With PBEsol (partly with r2SCAN force constants) + T-matrix and Boltzmann transport, we obtain for the point defect Al_Si in beta-Si3N4 (space group P63/m) (charge -1, no free-carrier scattering, 1e20 defects/cm³) (remark: the same calculation in r2SCAN missed its lab check on dopants that give free carriers; the defect's scattering is probably a little low; this method makes the pure crystal's conductivity far too high) a mode-averaged phonon-defect scattering rate at 2 THz with only the interatomic force constants (IFCs) perturbed of 0.16 ns⁻¹, a mode-averaged phonon-defect scattering rate at 3 THz with only the interatomic force constants (IFCs) perturbed of 1.6 ns⁻¹, a mode-averaged phonon-defect scattering rate at 4 THz with only the interatomic force constants (IFCs) perturbed of 2.5 ns⁻¹, a mode-averaged phonon-defect scattering rate at 6 THz with only the interatomic force constants (IFCs) perturbed of 20 ns⁻¹, a mode-averaged phonon-defect scattering rate at 8 THz with only the interatomic force constants (IFCs) perturbed of 50 ns⁻¹ and a mode-averaged phonon-defect scattering rate at 12 THz with only the interatomic force constants (IFCs) perturbed of 45 ns⁻¹.
Calculations on the point defect Pd_Si in 3C-SiC (space group F-43m) (charge +2, no free-carrier scattering, 1e20 defects/cm³) with HSE06 (partly with r2SCAN force constants) + T-matrix and Boltzmann transport (remark: the same calculation in r2SCAN missed its lab check on dopants that give free carriers; the defect's scattering is probably a little low; from a small supercell, whose images affect the defect strongly) yield a mode-averaged phonon-defect scattering rate at 2 THz with only the interatomic force constants (IFCs) perturbed of 0.12 ns⁻¹, a mode-averaged phonon-defect scattering rate at 3 THz with only the interatomic force constants (IFCs) perturbed of 0.67 ns⁻¹, a mode-averaged phonon-defect scattering rate at 4 THz with only the interatomic force constants (IFCs) perturbed of 2.4 ns⁻¹, a mode-averaged phonon-defect scattering rate at 6 THz with only the interatomic force constants (IFCs) perturbed of 23 ns⁻¹, a mode-averaged phonon-defect scattering rate at 8 THz with only the interatomic force constants (IFCs) perturbed of 140 ns⁻¹ and a mode-averaged phonon-defect scattering rate at 12 THz with only the interatomic force constants (IFCs) perturbed of 66 ns⁻¹.
With PBEsol (partly with r2SCAN force constants) + T-matrix and Boltzmann transport, we obtain for Cl on P's site in zinc-blende BP (space group F-43m) (charge +2, no free-carrier scattering, 1e20 defects/cm³) (remark: the same calculation in r2SCAN missed its lab check on dopants that give free carriers; from a small supercell, whose images affect the defect strongly) a mode-averaged phonon-defect scattering rate at 1.5 THz with only the interatomic force constants (IFCs) perturbed of 0.28 ns⁻¹, a mode-averaged phonon-defect scattering rate at 2 THz with only the interatomic force constants (IFCs) perturbed of 1.0 ns⁻¹, a mode-averaged phonon-defect scattering rate at 3 THz with only the interatomic force constants (IFCs) perturbed of 7.7 ns⁻¹, a mode-averaged phonon-defect scattering rate at 4 THz with only the interatomic force constants (IFCs) perturbed of 90 ns⁻¹, a mode-averaged phonon-defect scattering rate at 6 THz with only the interatomic force constants (IFCs) perturbed of 62 ns⁻¹ and a mode-averaged phonon-defect scattering rate at 8 THz with only the interatomic force constants (IFCs) perturbed of 80 ns⁻¹.
With r2SCAN + T-matrix and Boltzmann transport, we obtain for the point defect Gd_Ga in zinc-blende GaAs (space group F-43m) (neutral, 1e20 defects/cm³) (remark: this method missed its lab check) a mode-averaged phonon-defect scattering rate at 0.5 THz with only the interatomic force constants (IFCs) perturbed of 0.19 ns⁻¹, a mode-averaged phonon-defect scattering rate at 1 THz with only the interatomic force constants (IFCs) perturbed of 5.4 ns⁻¹, a mode-averaged phonon-defect scattering rate at 1.5 THz with only the interatomic force constants (IFCs) perturbed of 200 ns⁻¹, a mode-averaged phonon-defect scattering rate at 2 THz with only the interatomic force constants (IFCs) perturbed of 110 ns⁻¹, a mode-averaged phonon-defect scattering rate at 3 THz with only the interatomic force constants (IFCs) perturbed of 48 ns⁻¹ and a mode-averaged phonon-defect scattering rate at 4 THz with only the interatomic force constants (IFCs) perturbed of 4.3 ns⁻¹.
Calculations on the point defect C_O in wurtzite ZnO (space group P63mc) (neutral, 2 unpaired electrons, 1e20 defects/cm³) with HSE06 (partly with r2SCAN force constants) + T-matrix and Boltzmann transport (remark: the same calculation in r2SCAN missed its lab check; leaves out scattering by the defect's spin or reorientation; the change in the bonds probably reaches beyond the atoms calculated; from a small supercell, whose images affect the defect strongly) yield a mode-averaged phonon-defect scattering rate at 1.5 THz with only the interatomic force constants (IFCs) perturbed of 21 ns⁻¹, a mode-averaged phonon-defect scattering rate at 2 THz with only the interatomic force constants (IFCs) perturbed of 49 ns⁻¹, a mode-averaged phonon-defect scattering rate at 3 THz with only the interatomic force constants (IFCs) perturbed of 39 ns⁻¹ and a mode-averaged phonon-defect scattering rate at 4 THz with only the interatomic force constants (IFCs) perturbed of 23 ns⁻¹.
Calculations on the point defect Si_i in BN (space group F-43m) (neutral, 1e20 defects/cm³) with HSE06 (partly with r2SCAN force constants) + T-matrix and Boltzmann transport (remark: the same calculation in r2SCAN missed its lab check; from a small supercell, whose images affect the defect strongly) yield a mode-averaged phonon-defect scattering rate at 3 THz with only the interatomic force constants (IFCs) perturbed of 7.3 ns⁻¹, a mode-averaged phonon-defect scattering rate at 4 THz with only the interatomic force constants (IFCs) perturbed of 44 ns⁻¹, a mode-averaged phonon-defect scattering rate at 6 THz with only the interatomic force constants (IFCs) perturbed of 430 ns⁻¹, a mode-averaged phonon-defect scattering rate at 8 THz with only the interatomic force constants (IFCs) perturbed of 130 ns⁻¹, a mode-averaged phonon-defect scattering rate at 12 THz with only the interatomic force constants (IFCs) perturbed of 150 ns⁻¹ and a mode-averaged phonon-defect scattering rate at 16 THz with only the interatomic force constants (IFCs) perturbed of 190 ns⁻¹.
Calculations on the point defect Si_Al in α-Al2O3 (charge -1, no free-carrier scattering, 1e20 defects/cm³) with PBEsol (partly with r2SCAN force constants) + T-matrix and Boltzmann transport (remark: the same calculation in r2SCAN missed its lab check on dopants that give free carriers; the defect's scattering is probably a little low; rough, as a distortion around the defect is nearly unstable) yield a mode-averaged phonon-defect scattering rate at 2 THz with only the interatomic force constants (IFCs) perturbed of 56 ns⁻¹, a mode-averaged phonon-defect scattering rate at 3 THz with only the interatomic force constants (IFCs) perturbed of 260 ns⁻¹, a mode-averaged phonon-defect scattering rate at 4 THz with only the interatomic force constants (IFCs) perturbed of 48 ns⁻¹, a mode-averaged phonon-defect scattering rate at 6 THz with only the interatomic force constants (IFCs) perturbed of 200 ns⁻¹, a mode-averaged phonon-defect scattering rate at 8 THz with only the interatomic force constants (IFCs) perturbed of 150 ns⁻¹ and a mode-averaged phonon-defect scattering rate at 12 THz with only the interatomic force constants (IFCs) perturbed of 150 ns⁻¹.
With PBEsol (partly with r2SCAN force constants) + T-matrix and Boltzmann transport, we obtain for the point defect S_O in beta-Ga2O3 (threefold (two octahedral Ga neighbors) O site, neutral, 1e20 defects/cm³) (remark: the same calculation in r2SCAN missed its lab check) a mode-averaged phonon-defect scattering rate at 1.5 THz with only the interatomic force constants (IFCs) perturbed of 0.44 ns⁻¹, a mode-averaged phonon-defect scattering rate at 2 THz with only the interatomic force constants (IFCs) perturbed of 2.4 ns⁻¹, a mode-averaged phonon-defect scattering rate at 3 THz with only the interatomic force constants (IFCs) perturbed of 15 ns⁻¹, a mode-averaged phonon-defect scattering rate at 4 THz with only the interatomic force constants (IFCs) perturbed of 46 ns⁻¹ and a mode-averaged phonon-defect scattering rate at 6 THz with only the interatomic force constants (IFCs) perturbed of 49 ns⁻¹.
Calculations on the point defect I_P in zinc-blende InP (space group F-43m) (charge +2, no free-carrier scattering, 1e20 defects/cm³) with r2SCAN + T-matrix and Boltzmann transport (remark: this method missed its lab check on dopants that give free carriers; the defect's scattering is probably a little low) yield a mode-averaged phonon-defect scattering rate at 0.5 THz with only the interatomic force constants (IFCs) perturbed of 0.074 ns⁻¹, a mode-averaged phonon-defect scattering rate at 1 THz with only the interatomic force constants (IFCs) perturbed of 2.5 ns⁻¹, a mode-averaged phonon-defect scattering rate at 1.5 THz with only the interatomic force constants (IFCs) perturbed of 53 ns⁻¹, a mode-averaged phonon-defect scattering rate at 2 THz with only the interatomic force constants (IFCs) perturbed of 65 ns⁻¹ and a mode-averaged phonon-defect scattering rate at 3 THz with only the interatomic force constants (IFCs) perturbed of 35 ns⁻¹.
Calculations on the point defect Na_Mg in periclase (MgO) (charge -1, no free-carrier scattering, 1e20 defects/cm³) with PBEsol (partly with r2SCAN force constants) + T-matrix and Boltzmann transport (remark: the same calculation in r2SCAN missed its lab check on dopants that give free carriers; the defect's scattering is probably a little low) yield a mode-averaged phonon-defect scattering rate at 2 THz with only the interatomic force constants (IFCs) perturbed of 0.047 ns⁻¹, a mode-averaged phonon-defect scattering rate at 3 THz with only the interatomic force constants (IFCs) perturbed of 0.26 ns⁻¹, a mode-averaged phonon-defect scattering rate at 4 THz with only the interatomic force constants (IFCs) perturbed of 0.85 ns⁻¹, a mode-averaged phonon-defect scattering rate at 6 THz with only the interatomic force constants (IFCs) perturbed of 5.3 ns⁻¹, a mode-averaged phonon-defect scattering rate at 8 THz with only the interatomic force constants (IFCs) perturbed of 44 ns⁻¹ and a mode-averaged phonon-defect scattering rate at 12 THz with only the interatomic force constants (IFCs) perturbed of 83 ns⁻¹.
With r2SCAN + T-matrix and Boltzmann transport, we obtain for the point defect Al_In in w-InN (neutral, 1e20 defects/cm³) (remark: this method missed its lab check) a mode-averaged phonon-defect scattering rate at 0.5 THz with only the interatomic force constants (IFCs) perturbed of 0.0084 ns⁻¹, a mode-averaged phonon-defect scattering rate at 1 THz with only the interatomic force constants (IFCs) perturbed of 0.13 ns⁻¹, a mode-averaged phonon-defect scattering rate at 1.5 THz with only the interatomic force constants (IFCs) perturbed of 0.71 ns⁻¹, a mode-averaged phonon-defect scattering rate at 2 THz with only the interatomic force constants (IFCs) perturbed of 2.4 ns⁻¹, a mode-averaged phonon-defect scattering rate at 3 THz with only the interatomic force constants (IFCs) perturbed of 26 ns⁻¹ and a mode-averaged phonon-defect scattering rate at 4 THz with only the interatomic force constants (IFCs) perturbed of 40 ns⁻¹.
Calculations on interstitial O in wurtzite GaN (space group P63mc) (charge +1, 1 unpaired electron, no free-carrier scattering, 1e20 defects/cm³) with PBEsol (partly with r2SCAN force constants) + T-matrix and Boltzmann transport (remark: the same calculation in r2SCAN missed its lab check on dopants that give free carriers; the defect's scattering is probably a little low; leaves out scattering by the defect's spin or reorientation; from a small supercell, whose images affect the defect strongly) yield a mode-averaged phonon-defect scattering rate at 1 THz with only the interatomic force constants (IFCs) perturbed of 0.067 ns⁻¹, a mode-averaged phonon-defect scattering rate at 1.5 THz with only the interatomic force constants (IFCs) perturbed of 0.40 ns⁻¹, a mode-averaged phonon-defect scattering rate at 2 THz with only the interatomic force constants (IFCs) perturbed of 1.7 ns⁻¹, a mode-averaged phonon-defect scattering rate at 3 THz with only the interatomic force constants (IFCs) perturbed of 23 ns⁻¹, a mode-averaged phonon-defect scattering rate at 4 THz with only the interatomic force constants (IFCs) perturbed of 70 ns⁻¹ and a mode-averaged phonon-defect scattering rate at 6 THz with only the interatomic force constants (IFCs) perturbed of 40 ns⁻¹.
With PBEsol (partly with r2SCAN force constants) + T-matrix and Boltzmann transport, we obtain for the point defect Be_Ge in zinc-blende GeSi (space group F-43m) (ordered model, charge -2, no free-carrier scattering, 1e20 defects/cm³) (remark: the same calculation in r2SCAN missed its lab check on dopants that give free carriers; from a small supercell, whose images affect the defect strongly; the real, disordered material conducts heat much less well) a mode-averaged phonon-defect scattering rate at 0.5 THz with only the interatomic force constants (IFCs) perturbed of 0.0044 ns⁻¹, a mode-averaged phonon-defect scattering rate at 1 THz with only the interatomic force constants (IFCs) perturbed of 0.073 ns⁻¹, a mode-averaged phonon-defect scattering rate at 1.5 THz with only the interatomic force constants (IFCs) perturbed of 0.42 ns⁻¹, a mode-averaged phonon-defect scattering rate at 2 THz with only the interatomic force constants (IFCs) perturbed of 2.5 ns⁻¹, a mode-averaged phonon-defect scattering rate at 3 THz with only the interatomic force constants (IFCs) perturbed of 14 ns⁻¹ and a mode-averaged phonon-defect scattering rate at 4 THz with only the interatomic force constants (IFCs) perturbed of 13 ns⁻¹.
Calculations on interstitial C in diamond-cubic Ge (space group Fd-3m) (charge +1, 1 unpaired electron, no free-carrier scattering, 1e20 defects/cm³) with r2SCAN + T-matrix and Boltzmann transport (remark: this method missed its lab check on dopants that give free carriers; leaves out scattering by the defect's spin or reorientation; rough, as its electronic state depends on the k-points) yield a mode-averaged phonon-defect scattering rate at 0.5 THz with only the interatomic force constants (IFCs) perturbed of 0.10 ns⁻¹, a mode-averaged phonon-defect scattering rate at 1 THz with only the interatomic force constants (IFCs) perturbed of 2.4 ns⁻¹, a mode-averaged phonon-defect scattering rate at 1.5 THz with only the interatomic force constants (IFCs) perturbed of 39 ns⁻¹, a mode-averaged phonon-defect scattering rate at 2 THz with only the interatomic force constants (IFCs) perturbed of 76 ns⁻¹, a mode-averaged phonon-defect scattering rate at 3 THz with only the interatomic force constants (IFCs) perturbed of 46 ns⁻¹ and a mode-averaged phonon-defect scattering rate at 4 THz with only the interatomic force constants (IFCs) perturbed of 37 ns⁻¹.
With r2SCAN + T-matrix and Boltzmann transport, we obtain for Hf on Si's site in diamond cubic Si (space group Fd-3m) (neutral, Hf relaxed off the site, 1e20 defects/cm³) (remark: this method missed its lab check) a mode-averaged phonon-defect scattering rate at 1 THz with only the interatomic force constants (IFCs) perturbed of 0.32 ns⁻¹, a mode-averaged phonon-defect scattering rate at 1.5 THz with only the interatomic force constants (IFCs) perturbed of 2.0 ns⁻¹, a mode-averaged phonon-defect scattering rate at 2 THz with only the interatomic force constants (IFCs) perturbed of 14 ns⁻¹, a mode-averaged phonon-defect scattering rate at 3 THz with only the interatomic force constants (IFCs) perturbed of 100 ns⁻¹, a mode-averaged phonon-defect scattering rate at 4 THz with only the interatomic force constants (IFCs) perturbed of 170 ns⁻¹ and a mode-averaged phonon-defect scattering rate at 6 THz with only the interatomic force constants (IFCs) perturbed of 110 ns⁻¹.
With PBEsol (partly with r2SCAN force constants) + T-matrix and Boltzmann transport, we obtain for Ba on C's site in C (space group Fd-3m) (neutral, 1e20 defects/cm³) (remark: the same calculation in r2SCAN missed its lab check; from a small supercell, whose images affect the defect strongly) a mode-averaged phonon-defect scattering rate at 4 THz with only the interatomic force constants (IFCs) perturbed of 0.42 ns⁻¹, a mode-averaged phonon-defect scattering rate at 6 THz with only the interatomic force constants (IFCs) perturbed of 2.3 ns⁻¹, a mode-averaged phonon-defect scattering rate at 8 THz with only the interatomic force constants (IFCs) perturbed of 8.4 ns⁻¹, a mode-averaged phonon-defect scattering rate at 12 THz with only the interatomic force constants (IFCs) perturbed of 88 ns⁻¹, a mode-averaged phonon-defect scattering rate at 16 THz with only the interatomic force constants (IFCs) perturbed of 220 ns⁻¹ and a mode-averaged phonon-defect scattering rate at 24 THz with only the interatomic force constants (IFCs) perturbed of 160 ns⁻¹.